DFT results

At the PBEsol level, Ga4AlNP4 [No. 160] ((0001)-plane biaxial strain: -1.5%) shows a volume of 17.7 Å³ per atom. At the HSE06+D3 level, carbon ditelluride [No. 136] shows a theoretical smallest direct gap of 2.354 eV. At the HSE06 level, Cs2MnF4 [I4/mmm] (remark: not the ground state) shows a mean electron mass of 0.44 electron masses. At the PBEsol+SOC level, Pd2NpSi2 [No. 139] ((110)-plane biaxial strain: +2.4%) (remark: not the ground state) shows a net moment of 0.66 μB per atom. At the PBEsol+DMFT level, Co2FeSi [No. 123] (same cell size and shape as FeCo2Ga) shows a largest lasting moment of a d shell in the paramagnet of 2.438 μB and a largest instantaneous moment of a d shell of 2.668 μB. At the LAK level, PbGe4Se3Te2 [No. 107] (remark: doubtful: it includes the strain energy of another functional's geometry) shows an energy of formation of -0.09 eV per atom. At the HSE06 level, PbMg2Se2Te [Immm] shows a longest distance from Mg to its first shell of neighbours of 3.058 Å. At the HSE03 level, CmSe2 [Fm-3m] shows a largest spin moment on one atom of 6.702 μB. At the BEEF-vdW level, AlGaRh2Fe2Ti2 [No. 115] shows a volume of 13.4 Å³ per atom. According to PBEsol+SOC, AgNdSeTe [No. 166] has a theoretical band gap of 0.00 eV. According to HSE06, CoNi6Si7 [No. 123] ((100)-plane biaxial strain: -1.5%) has a volume of 10.8 Å³ per atom. According to PBEsol, KCsH2I4 [No. 97] (remark: doubtful) has a mean electron mass of 0.31 electron masses. At the PBEsol level, potassium cyanide [No. 160] (P = 5 GPa) (remark: doubtful) shows a hole mass (harmonic mean over directions) of 3.015 m_e. At the PBEsol level, MoLa4SbSe2 [No. 10] shows a longitudinal speed of sound in a polycrystal of 3.836 km/s, a transverse speed of sound in a polycrystal of 2.044 km/s and an elastic Debye temperature of 220.2 K. According to r2SCAN, Pb4Na2Rb2SbAs3 [No. 8] ((001)-plane biaxial strain: +2%) (remark: doubtful) has a mean electron mass of 0.28 electron masses. At the PET-MAD-S 1.6 (machine-learned potential) level, Hg2Cd2MgTe5 [No. 119] (uniaxial [001] strain of -2%) shows a volume of 34.9 Å³ per atom. According to PBEsol, Ga4InCu2 [No. 12] ((100)-plane biaxial strain: -1.5%) has a density of states within about 0.2 eV of the Fermi level of 0.350 states/eV per atom and a mean in-plane stress, positive in tension of -1.627 GPa. At the PBEsol level, TiNi3 [P63/mmc] shows a volume of 11.3 Å³ per atom. According to r2SCAN, Al2GaScN4 [No. 8] has an energy relative to the Pm order with 46% unlike pairs of -2.174 meV/atom. At the HSE06 level, delafossite CuAlO2 [R-3m] (+2% uniaxial strain along [1-100]) shows a theoretical smallest direct gap of 4.001 eV, an energy relative to the unstrained cell of 2.816 meV/atom and a uniaxial stress, positive in tension of 5.473 GPa. At the r2SCAN level, Pb2Zr2S7Se [No. 8] (P = 4 GPa) shows a volume of 23.3 Å³ per atom. According to r2SCAN, In2AsP [No. 123] (+2.25% [001]/[110] shear strain) has a mean distance to the nearest neighbour of 2.792 Å, a shortest distance from P to its first shell of neighbours of 2.792 Å and a longest distance from P to its first shell of neighbours of 2.811 Å. Experimentally, Mg2GeO4 (spinel, Fd-3m) has an optical gap of 5.1 eV (film, spectroscopic ellipsometry). According to LAK, magnesium orthogermanate [No. 74] has a theoretical smallest direct gap of 4.113 eV. According to PBEsol, CoY3Te [No. 11] (remark: without LO-TO splitting) has a top optical phonon of 209 cm⁻¹.